Computed values

DFT-PBE gives a 2D sheet of lead(II) sulfide (PbS) an electron affinity of 2.82 eV.